r2SCAN meta-GGA run on sodium tetrafluoroberyllate (Na2BeF4) [I4/m] finished: magnetic moment per atom = 0.00 μB/atom
r2SCAN meta-GGA run on Rb2AlF5 [P4/mmm] finished: magnetic moment per atom = 0.00 μB/atom
r2SCAN meta-GGA run on pyrite-type zinc diselenide finished: formation enthalpy = -0.43 eV/atom
r2SCAN meta-GGA run on Na6ZnO4 [P63mc] finished: formation enthalpy = -1.46 eV/atom
r2SCAN meta-GGA run on LiSbSe2 [Fd-3m] (remark: without LO-TO splitting) finished: top zone-centre optical mode = 239 cm⁻¹
r2SCAN meta-GGA run on Na3Sn [Immm] finished: magnetic moment per atom = 0.00 μB/atom
HSE06 with spin-orbit coupling run on Cd3IBr5 [P31m] finished: overall uniaxial spin fraction at the conduction band minimum in HSE06 = 50 %, direct–fundamental bandgap difference ΔEg in HSE06 with SOC = 0.18 eV, valley splitting Δv of the valence band edge at the HSE06 level = 0.000 meV
r2SCAN meta-GGA run on B20 PdAl finished: mass density = 7.70 g cm⁻³, atomisation energy per atom = 4.77 eV/atom, total density of states (TDOS) at EF = 0.255 per eV per atom; vs lab value: PdAl (rhombohedral, R-3): density = 7.75 g/cm³ (298 K, X-ray density, X-ray diffraction)
r2SCAN meta-GGA run on AuAlS2 [R-3m] finished: high-frequency dielectric constant ε∞ (r2SCAN) = 7.03
r2SCAN+rVV10 run on LaPrCl6 [P-6] finished: mass density = 3.93 g cm⁻³, formation energy ΔEcp relative to the most competing phases = 1 meV per atom
r2SCAN meta-GGA run on ThOsTe3 [Cmcm] finished: volume per atom = 25.8 Å3/atom
r2SCAN+rVV10 run on Y2SnCl2 [R-3m] finished: formation enthalpy = -1.79 eV/atom
GW (G₀W₀@r2SCAN) run on Rb2AgP [Cmcm], start: r²SCAN finished: theoretical band gap Eg = 2.09 eV
r2SCAN meta-GGA run on LiIrGa2 [P4/mmm] finished: maximum on-site magnetic moment = 0.42 μB, Js = 0.00 T, unsigned degree of spin polarisation at EF = 0.0 %, energy of the lowest non-ferromagnetic order relative to the ferromagnetic state = -7.1 meV per magnetic atom
vdW-DF-cx run on ZrSi2S6 [C2/m] finished: volume per atom = 21.2 Å3/atom
r2SCAN meta-GGA run on LaPd2Al3 [P6/mmm] finished: mass density = 6.41 g cm⁻³, formation energy ΔEcp relative to the most competing phases = -42 meV per atom, total density of states (TDOS) at EF = 0.44 per eV per atom
r2SCAN meta-GGA run on AgAuF4 [I4/mcm] finished: formation enthalpy = -1.29 eV/atom
r2SCAN+rVV10 run on barium tellurite (BaTeO3) [Pm-3m] finished: formation enthalpy = -1.96 eV/atom
DFT (PBEsol) run on NaPtB [P-6m2], wavelength: 633, thickness: 10 finished: red–green coordinate a* = 10, CIELAB b* = -24, chroma C* = 26, flat-surface absorptance averaged over the solar spectrum = 36 %, luminous transmittance in daylight (10 nm film) = 55 %, width of the hyperbolic energy window = 0.42 eV
a calculation of effective masses (r2SCAN on HSE06's structure, without spin-orbit coupling) run on Ba2PoO4 [I4/mmm] finished: mh* along the lightest direction = 0.09 m_0, energy separation to the next band at the valence band maximum = 2.66 eV, smallest splitting between the lowest and next conduction bands near the conduction band minimum = 0.48 eV, minimum splitting between the top two valence bands near the VBM = 2.56 eV
r2SCAN+rVV10 run on RbNaSnO3 [C2/c] finished: volume per atom = 16.0 Å3/atom
HSE06 hybrid DFT run on Na4ZrTe4 [Pnma] finished: theoretical direct gap Eg^dir = 2.71 eV
r2SCAN+rVV10 run on BaIn4Te [Cmcm] finished: magnetic moment per atom = 0.00 μB/atom
r2SCAN+rVV10 run on RbI2O5F [Pc] finished: piezoelectric d coefficient for hydrostatic loading = 32.9 pC/N, max. piezoelectric shear coefficient d_shear = 59.0 pC/N, largest squared coupling factor of the thickness-shear mode = 32.7 %
DFT (PBE) run on ZrRuH [P4/mmm] finished: magnetic moment per atom = 0.00 μB/atom
r2SCAN+rVV10 run on BaPtH4 [P21/c] finished: theoretical band gap Eg = 2.90 eV
HSE06 hybrid DFT run on KClF2 [R-3m] finished: electronic contribution to the dielectric constant = 2.26, frequency of the lowest Γ-point optical mode = 62 cm⁻¹, highest zone-centre vibrational frequency including the LO shift = 635 cm⁻¹
r2SCAN meta-GGA run on La2ThO4F2 [P-3m1] (remark: with a line 93% as strong at 152 cm⁻¹) finished: position of the strongest Raman peak between 120 and 400 cm⁻¹ = 352 cm⁻¹
HSE06 hybrid DFT run on Hg2SnSe4 [Pmn21] finished: magnetic moment per atom = 0.00 μB/atom
DD-r2SCANH with spin-orbit coupling run on RhTaO4 [I41md] finished: smallest vertical gap relative to the band gap Eg, both from DD-r2SCANH = 0.03 eV
r2SCAN meta-GGA run on Ag2AuI3 [C2] finished: formation enthalpy = -0.21 eV/atom
G0W0 with spin-orbit coupling run on Li3As [P63/mmc] finished: theoretical band gap Eg = 1.68 eV